First-principles data

1. amorphous Ge42Se58: r2SCAN with HSE06's shift (remark: a learned potential made the glass; this method failed a lab check: Tauc gap, between like materials) calculated optical band gap (Tauc) 1.28 eV
2. Sn₀.₄₉Ga₀.₂₉In₀.₂₂O₁.₇₄₅ glass: r2SCAN+rVV10 (remark: a learned potential made the glass) gravimetric density 6.295 g/cm³, Young's modulus 124 GPa, average cation coordination number 5.46, bond length (mean) 2.047 Å, formation energy per atom (E_form) -1.82 eV/atom
3. HfO₂-TiO₂-Al₂O₃ glass (molar ratio 51.4:34.3:14.3): r2SCAN with HSE06's shift (remark: a learned potential made the glass) calculated optical band gap (Tauc) 4.38 eV, refractive index n at λ = 633 nm 2.086
4. SiO₂-Na₂O-MgO glass (molar ratio 76.5:17.6:5.9): r2SCAN+rVV10 (remark: a learned potential made the glass) gravimetric density 2.342 g/cm³, Young's modulus 56.2 GPa, average cation coordination number 4.41, bond length (mean) 1.933 Å, formation energy per atom (E_form) -2.82 eV/atom
5. GeO₂-SiO₂ glass (41 mol% SiO₂, balance GeO₂): r2SCAN+rVV10 (remark: a learned potential made the glass) gravimetric density 3.083 g/cm³, Young's modulus 50.3 GPa, average cation coordination number 4.04, bond length (mean) 1.698 Å, formation energy per atom (E_form) -2.22 eV/atom
6. Te₃₉Ge₂₈Sb₂₇Se₆ glass: r2SCAN with HSE06's shift (remark: a learned potential made the glass) refractive index n at λ = 1550 nm 5.033
7. Al₂O₃-TiO₂-HfO₂ glass (25.8 mol% TiO₂ and 12.9 mol% HfO₂, balance Al₂O₃): r2SCAN+rVV10 (remark: a learned potential made the glass) gravimetric density 3.972 g/cm³, Young's modulus 148 GPa, average cation coordination number 4.94, bond length (mean) 1.867 Å, formation energy per atom (E_form) -3.27 eV/atom
8. Nb₂O₅-SiO₂-TiO₂ glass (molar ratio 37.9:40:22.1): r²SCAN (remark: a learned potential made the glass) low-frequency dielectric constant 15.4
9. Te₄₀Se₃₆Ge₂₄ glass: r²SCAN (remark: a learned potential made the glass) low-frequency dielectric constant 15.9
10. amorphous Zr55Ta21Al17Lu7 oxide: r2SCAN with HSE06's shift (remark: a learned potential made the glass) calculated optical band gap (Tauc) 4.94 eV, refractive index n at λ = 633 nm 2.108
11. Ta₂O₅-ZrO₂-Al₂O₃ glass (molar ratio 33.1:49.6:17.3): r2SCAN+rVV10 (remark: a learned potential made the glass) gravimetric density 6.299 g/cm³, Young's modulus 117 GPa, average cation coordination number 5.73, bond length (mean) 2.002 Å, formation energy per atom (E_form) -3.25 eV/atom
12. Hf₀.₅₂Si₀.₃₂La₀.₁₆O₁.₄N₀.₃₅ glass: r2SCAN+rVV10 (remark: a learned potential made the glass) gravimetric density 6.854 g/cm³, Young's modulus 114 GPa, average cation coordination number 5.52, bond length (mean) 2.099 Å, formation energy per atom (E_form) -3.06 eV/atom